* cubic GaAs, B–H defect pair (B_Ga–H_i), charge -1, atom: As with 3 Ga at 2.41 to 2.42 Å, 2.2 Å from the defect: HSE06 ΔSCF on r2SCAN geometries (remark: such values missed their lab check; one k-point can split like atoms by about 0.3 eV) core-level As 3d binding-energy shift (relative to the perfect crystal) -0.94 eV
* dissociation of SiH2I* into SiH2* and I* on Si-terminated hexagonal MoSi2(10-11): harmonic transition-state theory on rev-vdW-DF2 (remark: this method missed its lab check on barriers; the surface itself rearranges) log10 of the forward rate constant in s⁻¹ (200 °C) 11.5, log10 of the forward rate constant in s⁻¹ (300 °C) 11.7, log10 of the forward rate constant in s⁻¹ (400 °C) 11.8, log10 of the backward rate constant in s⁻¹ (300 °C, per site at unit coverages) 6.6
* the Σ5 (310)[001] symmetric tilt grain boundary in fcc Al: LAK + Landauer transport (remark: the same calculation in r2SCAN missed its lab check) specific resistance 0.353 fΩ m², mean electron reflection probability 33.2 %, Landauer conductance per area 0.9413 ×10¹⁵ S/m²
* zinc-blende AlAs in F-43m, vacancy of As, in its lowest form at each charge: HSE (remark: it may have changed its form; not checked against measurements) transition level above the valence band top at -1% strain under uniaxial stress along [110] in the most favourable orientation (+1/-1) 1.169 eV
* amorphous In-Ga-Zn oxide (In:Ga:Zn = 1:1:2), O atom (neighbours Ga at 1.92 Å (which has 4 O), Zn at 1.97 Å (4 O), Zn at 1.99 Å (4 O), Zn at 2.05 Å (4 O); 2.48 Å from the defect) at an O vacancy (charge +2; the missing O was bonded to 1 In and 3 Zn; nearest metals Zn at 2.0 Å, Zn at 2.0 Å, Zn at 2.3 Å, In at 2.4 Å and In at 3.3 Å): r²SCAN (remark: such values missed their lab check; a learned potential made the glass; includes a lasting rearrangement of the glass) quadrupole coupling C_Q of ¹⁷O 2.09 MHz, field-gradient asymmetry η 0.82
* [In(C2H8N2)(H2O)4]³⁺(aq) + C2H8N2(aq) ⇌ [In(C2H8N2)2(H2O)2]³⁺(aq) + 2 H2O, ligand, in any protonation state: ethylenediamine: ωB97M-V/SMD//B3LYP-D4 with 12 explicit outer waters (remark: this method missed its lab check; the method's mean absolute error on like measurements is 1.8 log units; a structure keeps a stray imaginary mode) log10 of the binding constant at 25 °C 11.0, standard Gibbs energy of reaction at 25 °C -63.0 kJ/mol
* suspended 6-cation-layer-thick TiO2 membrane cut parallel to the (112) plane of anatase (I41/amd), with 1 HCl taken up on each face per 29 Å² cell: r2SCAN+rVV10 (remark: not checked against measurements) change from the bulk in the spacing between cation layers 1 and 2 (counted from the surface, mean of both faces) -1.5 %, change from the bulk in the spacing between cation layers 2 and 3 (counted from the surface, mean of both faces) 0.3 %, change from the bulk in the spacing between cation layers 3 and 4 (counted from the surface, mean of both faces) -0.4 %
* cubic CeO2 in Fm-3m, (111) slab, fluorite-type structure, 15.7 Å slab, relaxed in the 1×1 cell, cut between atomic planes 1.57 Å apart, with O outermost on both sides, for the O atom 1.55 Å below the outermost atom: r²SCAN outward displacement from the bulk site -0.03 Å, lateral displacement from the bulk site 0.00 Å, Bader charge -1.18 e, shortest O-Ce distance 2.326 Å
* β-Si3N4 in P6_3/m, Au on the Si site (AuSi), net spin 1 μB at charge 0 and 0 μB at charge -1: DD-r2SCAN (remark: the spin is unsure; from an extrapolated curve; such barriers missed their lab check, and real ones can be far lower) classical capture barrier from the configuration-coordinate curves (hole capture at charge -1) 0.69 eV
* Si(100)-(2×1):H (one H on each dimer atom) with 3.4 H per nm² replaced by Br, reaction H(surface) + HBr(g) → Br(surface) + H2(g), 1.18 nm² cell: HSE06//r2SCAN+rVV10 (remark: r2SCAN+rVV10 missed its lab check on metals) mean reaction energy (from zero up to this coverage) -0.70 eV, mean reaction energy (from 1.7 per nm² up to this coverage) -0.69 eV
* t-Hf0.5Zr0.5O2:Ga (P42/nmc) with 6.25% Ga on the cation sublattice and 1.56% charge-compensating V_O on the O sublattice, clamped to the polar phase's (111) plane at +2% biaxial strain, in its own lowest orientation, one quasi-random Hf15Zr15Ga2O63 cell: HSE06 on r2SCAN+rVV10 geometries (remark: not checked against measurements; the tetragonal cell is distorted, and is tetragonal only on average) theoretical band gap (counting any defect levels) 5.66 eV
* threefold-coordinated C atom with one dangling bond and three Si neighbours, near the interface between SiO2 and the polar (0001) and (000-1) faces of 4H-SiC (model no. 4), 0.9 Å into the 4H-SiC from interface 2, the C face, (000-1), of 4H-SiC against SiO2, Fermi level at the VBM of 4H-SiC, against H2 molecules: HSE (remark: one site in one model; not checked against measurements) formation energy from the H-passivated site (charge +1) 2.54 eV, formation energy from the H-passivated site (charge 0) 2.19 eV, formation energy from the H-passivated site (charge -1) 3.73 eV
* InGaZnO4 in a low-density amorphous state at 4.75 g/cm³, O atom (bonded to 2 Ga and 1 Zn; 3.71 Å from the defect) at interstitial H (charge -1; as H on metal; nearest metals In at 1.7 Å, In at 3.0 Å, Ga at 3.2 Å, In at 3.3 Å and Zn at 3.6 Å): r²SCAN (remark: not checked against measurements; a learned potential made the glass; usually not the lowest form at this charge; without the cell's charged background, about 0.2 eV higher per unit of positive charge; with the core hole its sign may differ) initial-state O 1s binding-energy shift (relative to its element's mean in the defect-free film) 0.21 eV, initial-state O 1s binding-energy shift (relative to the same atom without the defect) -0.05 eV
* Al0.67Sc0.33N (wurtzite), Mg content 4.17% and Ti content 4.17% of cation sites, stress-free, one quasi-random Al28Sc16Ti2Mg2N48 cell: r²SCAN (remark: the same calculation in r2SCAN+rVV10 missed its lab check) optical permittivity perpendicular to c 5.11, optical permittivity along c 5.41
* gaseous ZrCl(OH)3, name: chlorotrihydroxozirconium: binary-encounter-Bethe (BEB) theory on Hartree-Fock orbitals with an ωB97M-V threshold (remark: not checked against measurements; Hartree-Fock's electronic state may differ from DFT's) total electron-impact ionization cross section at 12 eV 0.217 Å², total electron-impact ionization cross section at 15 eV 1.31 Å², total electron-impact ionization cross section at 20 eV 3.91 Å², total electron-impact ionization cross section at 30 eV 7.70 Å², total electron-impact ionization cross section at 50 eV 11.0 Å², total electron-impact ionization cross section at 70 eV 12.1 Å²
* Hf0.5Zr0.5O2:Al (Pca2₁, 6.25% cation-site substitution, 1.56% of O sites vacant for charge balance), clamped to the polar phase's (001) plane at -3% biaxial strain, in its own lowest orientation, one quasi-random Hf15Zr15Al2O63 cell: HSE06 on r2SCAN+rVV10 geometries (remark: not checked against measurements) highest filled level relative to the polar Pca21 film's (aligned at the anions) -0.18 eV, lowest empty level relative to the polar Pca21 film's (aligned at the anions) -0.32 eV
* Cu2O(100) model of the Cu native oxide, with 5.6 bridging OH sites per nm², reaction [C5H7O2]* + Ru(EtCp)2 → EtCp* + [C5H7O2]Ru(EtCp)* (Ru(EtCp)2 = bis(ethylcyclopentadienyl)ruthenium) at a full inhibitor layer of acetylacetone (enol) (bound by Hacac + OH* → C5H7O2* + H2O; 2.8 per nm²), 1.43 nm² cell: optB88-vdW//r2SCAN+rVV10 (remark: not checked against measurements) reaction energy (from the separated reactants to the adsorbed products) 1.62 eV
* single gas-phase pair of neutral Cu and Cs atoms, lowest electronic state found, relative to the separate atoms: scalar-relativistic r2SCAN (remark: not checked against measurements) interaction energy (1.4 Å apart) 27.17 eV, interaction energy (1.5 Å apart) 17.51 eV, interaction energy (1.6 Å apart) 11.12 eV, interaction energy (1.8 Å apart) 4.085 eV, interaction energy (2 Å apart) 0.964 eV, interaction energy (2.2 Å apart) -0.488 eV
* gaseous GeH3I, name: iodogermane: PBE0-D3(BJ)//ωB97X-D3(BJ) (remark: not checked against measurements) adiabatic ionization energy 9.26 eV, adiabatic electron affinity 0.74 eV
* reaction TiCpCl3(g) + 7/2 SiH3N(CH3)2(g) → TiSi2(s) + 7/2 CH3NCH2(g) + 3/2 SiCl2(g) + 5/2 C2H4(g) + 9/2 H2(g): ωB97M-V with measured sublimation enthalpies and rev-vdW-DF2's formation energy of the solid (remark: this method missed its lab check) reaction enthalpy at 298 K 6.65 eV
* N at the asymmetric 52.2° grain boundary (3 -4 0)/(2 -11 10) (Σ75) in CsCl-type RuAl, lowest arrangement found, 3.0 solute atoms per nm²: PBEsol + Landauer transport (remark: the same calculation in r2SCAN missed its lab check on pure metals' clean boundaries; the solute changed the boundary's structure; a lower structure may exist) specific resistance added to the clean boundary's 0.338 fΩ m², specific resistance 1.62 fΩ m², mean electron reflection probability (incident from the (3 -4 0) grain) 68.7 %, mean electron reflection probability (incident from the (2 -11 10) grain) 68.9 %, Landauer conductance per area 0.4255 ×10¹⁵ S/m²
* SiH3OC(CH3)(CHC(CH3)(O)) adsorbed on Ru/Si-terminated CsCl-type RuSi(110): r2SCAN+rVV10//rev-vdW-DF2 (remark: the same calculation in rev-vdW-DF2 missed its lab check; a lower, chelated state may have been missed) adsorption energy (negative if bound) -2.38 eV, formation energy (against CH4(g), H2O(g), SiH4(g) and H2(g)) 3.45 eV
* one N atom replacing one O atom in amorphous In-Ga oxide (In:Ga atomic ratio 3:1), Fermi level at the conduction band minimum, against ½N2 and ½O2: DD-PBE0 (remark: a learned potential made the glass; not checked against measurements, and a related check on crystals missed) standard deviation over sites of the formation energy (charge +1) 0.38 eV, standard deviation over sites of the formation energy (charge -1) 0.33 eV
* amorphous Ta2O5 with 4.7 OH per nm², reaction O-H* + HfCpCl3 → O-HfCl3* + CpH (HfCpCl3 = trichloro(cyclopentadienyl)hafnium), 1.27 nm² cell, gas at 10 Pa: transition-state theory on HSE06-D3(BJ)//r2SCAN+rVV10 (remark: r2SCAN+rVV10 missed its lab check on sticking probabilities; includes a surface proton's move; one patch of a glass that a learned potential made; other bonds change too; the slab has a lower form; with estimated vibrations) log10 of the rate constant of the reaction from the adsorbed state in s⁻¹ (250 °C) -0.7
* tetragonal Pt2CuIn in P4/mmm: LAK (remark: not checked against measurements) product ρλ of resistivity and mean free path (constant mean free path, along a) 17.7 ×10⁻¹⁶ Ω m², product ρλ of resistivity and mean free path (constant mean free path, along c) 11.2 ×10⁻¹⁶ Ω m², product ρλ of resistivity and mean free path (constant mean free path, averaged over directions) 14.8 ×10⁻¹⁶ Ω m²
* PO adsorbed on Al/Sc-terminated Al3Sc(111): optB88-vdW//rev-vdW-DF2 (remark: the same calculation in rev-vdW-DF2 missed its lab check) formation energy (against H2O(g), PH3(g) and H2(g)) -1.57 eV
* [RuF2(H2O)4]+ in water, octahedral, doublet: ωB97M-V/SMD//B3LYP-D4 with 12 explicit outer waters total intrinsic atomic orbital charge on the outer waters 0.50 e
* the gas-phase dissociative ionization e⁻ + CH2Cl → CHCl + H⁺ + 2 e⁻: B2GP-PLYP-D3(BJ)//ωB97X-D3(BJ) (remark: not checked against measurements; a ground state's spin is unsure) thermochemical threshold energy at 0 K 17.96 eV
* polar orthorhombic (Pca21) ZrO2 with Y on 12.5% of the cation sites, Ge on 6.25% of the cation sites and compensating vacancies on 3.12% of the O sites, stress-free, one quasi-random Zr26Y4Ge2O62 cell: r2SCAN+rVV10 (remark: the polar phase is strongly distorted) volume per cation site 34.37 Å³, mean polar displacement of the anions from their fluorite sites 0.225 Å
* N vacancy in a TiN(001)/amorphous SiO2/TiN(001) stack with 1.7 more O per nm², in the electrode's outer plane at interface 1, at a site bonded to 5 Ti, 8.6×10¹³ per cm²: LAK (remark: one site in one model; not checked against measurements) formation energy at the electrode's Fermi level (against N2 molecules) 3.04 eV
* Mg at the Σ3 (112)[1-10] symmetric tilt grain boundary in fcc Cu, substituting for Cu, 6.39 solute atoms per nm²: LAK + Landauer transport (remark: the same calculation in r2SCAN missed its lab check on pure metals' clean boundaries; the solute changed the boundary's structure; may not be converged) specific resistance added to the clean boundary's 0.052 fΩ m², specific resistance 0.161 fΩ m², mean electron reflection probability 15.4 %, Landauer conductance per area 0.9526 ×10¹⁵ S/m²
* bare, distorted (100) surface of cubic TaN, surface Ta atom (bonded to 5 N, and to N of the adsorbate; 0.5 Å below the adsorbate-free surface's top heavy atom) beside intact adsorbed pyridine, coverage 0.65 per nm²: r2SCAN ΔSCF on r2SCAN+rVV10 geometries (remark: its lab check passed, but had no case like this; the thin slab distorts; the surface is metastable, as it has a lower form; the slab is probably too thin, so it may be 0.4 eV off) core-level Ta 4f7/2 binding-energy shift (relative to the substrate's own line) 0.00 eV, initial-state part of the Ta 4f7/2 shift (relative to the substrate's own line) -0.10 eV, final-state (screening) part of the Ta 4f7/2 shift (relative to the substrate's own line) 0.10 eV